Calculated properties

Task: estimate the r2SCAN+rVV10 result for the reaction N-Zr(NMe2)3* + N2H4 → N-Zr(NMe2)2(NHNH2)* + HNMe2 (co-reactant's ligand exchange; following N-H* + Zr(NMe2)4 → N-Zr(NMe2)3* + HNMe2; the grafted Zr is bonded to one NH and one NH2 of the surface) on β-Si3N4(0001) with 6.0 NH2 and 6.0 NH per nm² (1.50 nm² cell) (remark: this method missed its lab check on barriers).
Answer: energy barrier relative to the adsorbed reactants 1.02 eV, energy of the transition state with respect to the infinitely separated reactants 0.10 eV and backward activation energy from the adsorbed product complex 0.41 eV

Q: What does rev-vdW-DF2//r2SCAN+rVV10 give for the ligand transfer O* + PCl3 → O-PCl2* + Cl*, which hands Cl to a top Ti atom (originally bonded to 5 O) on pristine rutile TiO2(110) (in-plane supercell area: 1.15 nm2) (remark: not checked against measurements; a higher saddle may lie on the way; a lower path may exist; a spin crossing wasn't calculated; its electronic state is in doubt; other bonds change too; sensitive to the slab's thickness; the saddle covers only a later part of the step; the surface has already gained unpaired spins)?
A: The activation barrier relative to the adsorbed state is 0.03 eV and the effective barrier, defined as the largest rise from any state to a later state is 0.03 eV.

Task: estimate the HSE06-D3(BJ)//r2SCAN+rVV10 result for the etch step (*O)SiF3 + CHF3(g) → *OCHF2 + SiF4(g) (CHF3 breaking the last Si-O back bond; once the site has reacted with 2 HF) on amorphous SiO2 with 4.1 OH per nm² (at the Si that starts bonded to F at 1.56, F at 1.57, F at 1.57 and O at 1.60 Å, whose 1.60 Å bond breaks, 1.45 nm² cell) (remark: r2SCAN+rVV10 missed its lab check on barriers; one patch of a glass that a learned potential made; one site of one small amorphous model; the saddle may be that of another motion; the surface is metastable, as it has a lower form).
Answer: activation barrier relative to the adsorbed reactants 2.22 eV, ETS (relative to separated reactants) 1.98 eV, backward barrier from the surface-bound products 2.01 eV and overall Ea (max. rise from any state to a later one, incl. desorption) 2.22 eV

Q: What does r2SCAN+rVV10 give for the reaction C2H4(g) → C2H4* (addition to dangling bonds; one C atom bonds to each site) at two top atoms that face each other across a trough (bare Si and bare C) on otherwise H-covered 4H-SiC(11-20) (1.07 nm² simulation cell) (remark: this method missed its lab check on barriers; no saddle was found)?
A: The reaction barrier referenced to the starting point of the path is 0.00 eV.

Task: estimate the rev-vdW-DF2//r2SCAN+rVV10 result for the etch step Cl2(g) → Cl (held as an anion, near the surface but with no covalent bond to it) + Cl (on its neighbour Si), with the surface's Si-Si parted (the first reaction of Cl2 near the Si-Si back bond of (*Si)2(*SiH)SiCl) on dimer-reconstructed Si(100)-(2×1) surface with each dimer atom capped by one H (in-plane supercell area: 1.18 nm2) (remark: r2SCAN+rVV10 missed its lab check on barriers; a lower path may exist; a structure isn't fully relaxed; another bond may react more easily).
Answer: activation barrier relative to the adsorbed state 0.45 eV, ETS relative to the separated reactants 0.16 eV, Ea,rev 0.69 eV and effective barrier, defined as the largest rise from any state to a later state 0.45 eV

Task: estimate the ωB97M-V//r2SCAN+rVV10 result for the reaction Ga(CH3)3(g) + H* → Ga(CH3)2* + CH4(g) (exchange with a surface group; the molecule's C atom bonds to the surface group's H atom, and the rest of the molecule stays on the surface) at a surface N adatom on H-covered GaN(0001)-2×2 with N adatoms (1.05 nm² cell) (remark: not checked against measurements; a lower path may exist).
Answer: activation barrier relative to the adsorbed state 1.36 eV and effective energy barrier including the desorption step (largest climb from any state to any later state) 1.36 eV

Q: What does rev-vdW-DF2//r2SCAN+rVV10 give for the etch step F(g) → F (on the site's own Ge), with none of the surface's bonds parted (the first reaction of F• near the Ge-Ge back bond of (*Ge)3GeCl) on slab of Ge(111) whose top-layer atoms are each capped with one Cl (lateral cell size: 1.25 nm²) (remark: r2SCAN+rVV10 missed its lab check on barriers; a barrierless path may exist; a state is metallic, and so sensitive to the k-mesh; another bond may react more easily; semilocal DFT tends to lower or remove radicals' barriers; the etchant has already bound at the start; the saddle may be that of another motion)?
A: The kinetic barrier from the starting point of the reaction pathway is 0.09 eV and the ETS (relative to separated reactants) is -2.93 eV.

Task: estimate the rev-vdW-DF2//r2SCAN+rVV10 result for the reaction Bi (second layer) + Si (top layer) → Bi (top layer) + Si (second layer) (direct exchange between the top two layers; the two bonded atoms swap places directly, with no adatom or vacancy to help) on clean Si(001)-2×1 with +3.0% in-plane biaxial strain (2.51 nm² simulation cell) (remark: not checked against measurements; a bare dimer is flat rather than buckled in some state; its electronic state is in doubt; on this stretched face a flat dimer may be lower).
Answer: activation barrier from an intermediate 0.59 eV and reverse reaction barrier 1.62 eV

Q: What does r2SCAN+rVV10 give for the reaction Se-Se + HF → Se-F + H-Se of one molecule with one Se-Se bond in non-crystalline As2Se3 (via the lowest-energy TS located among the bonds studied) (remark: barely checked against measurements; a learned potential made the glass; probably about 0.2 eV too low, to judge by coupled cluster on molecules; the attacked bond doesn't fully break; a higher saddle may lie on the way)?
A: The barrier height from the molecule's lowest-energy configuration adjacent to the bond is 1.91 eV.

Task: estimate the r2SCAN+rVV10 result for the ligand transfer O* + COCl2 → O-COCl* + Cl*, which hands Cl to a top Sn atom (originally bonded to 5 O) on pristine rutile SnO2(110) (in-plane supercell area: 1.29 nm2) (remark: not checked against measurements; sensitive to the slab's thickness).
Answer: activation energy referenced to the starting configuration of the path 0.16 eV, ETS relative to the separated reactants -0.91 eV and Ea,rev 2.03 eV

Task: estimate the rev-vdW-DF2//r2SCAN+rVV10 result for the reaction GeCl3* → GeCl2* + Cl* (decomposition of an adsorbed fragment; the group's Cl moves to a surface Ge atom that is two bonds from its site, and its Ge atom bonds to a surface Ge atom that is two bonds from its site) at the two atoms of one dimer (Ge-GeCl3 and Ge-Cl) on otherwise clean Si(001)-2×1, with its top layer of Ge (2.36 nm² cell) (remark: r2SCAN+rVV10 missed its lab check on barriers; a state with two lone dangling bonds may have a lower, spin-polarized form; may be too high, as neighbouring dimers tilt alike at a saddle).
Answer: Ea 0.53 eV and reverse reaction barrier 0.46 eV

Task: estimate the rev-vdW-DF2//r2SCAN+rVV10 result for the etch step (*O)2Si(OH)2 + H2O(g) + H2O(g) → (*O)Si(OH)3 + *OH + H2O(g) (H2O breaking the Si-O back bond, with a second H2O as the proton's relay; once the site has reacted with 1 H2O) on amorphous Si2N2O with 1.7 NH2, 3.4 OH and 3.4 NH per nm² (at the Si that starts bonded to O at 1.61, O at 1.62, O at 1.64 and O at 1.65 Å, whose 1.65 Å bond breaks, 1.18 nm² cell) (remark: r2SCAN+rVV10 missed its lab check on barriers; a higher saddle may lie on the way; its edge-sharing tetrahedra may be unusually reactive; one patch of a glass that a learned potential made; one site of one small amorphous model; the reference surface relaxed to a lower form; the surface is metastable, as it has a lower form).
Answer: activation barrier relative to the adsorbed reactants 1.36 eV, ETS (relative to separated reactants) -0.03 eV and backward barrier from the surface-bound products 1.15 eV